DFT results

amorphous InGaZnO_x (In/Ga/Zn molar ratio 1/3/2), O atom (bonded to 2 Ga and 1 Zn; 3.08 Å from the defect) at an O vacancy (charge 0; the missing O was bonded to 2 In and 2 Zn; nearest metals Zn at 1.4 Å, In at 1.8 Å, Zn at 2.3 Å, In at 3.1 Å and Zn at 3.2 Å)
functional: LAK on r2SCAN geometries
remark: such values missed their lab check; a learned potential made the glass
NQCC C_Q for ¹⁷O: 4.91 MHz

clean Mo(100) surface after addition of 1.3 F/nm², recoil ejection of MoF from the surface, 7.926 eV outward recoil normal to the surface applied to all of MoF including shared ligands, one trajectory, 9 Mo-Mo and 1 F-Mo bonds to the surface, Mo 1.69 Å below the highest atom, A = 0.79 nm², T = 0 K
functional: r2SCAN molecular dynamics
restoring force on MoF at 15.34 fs: 3.87 eV/Å
restoring force on MoF at 31.83 fs: 2.86 eV/Å
restoring force on MoF at 50.34 fs: 2.23 eV/Å
restoring force on MoF at 73.02 fs: 1.81 eV/Å
restoring force on MoF at 99.17 fs: 1.43 eV/Å
restoring force on MoF at 127.81 fs: 1.16 eV/Å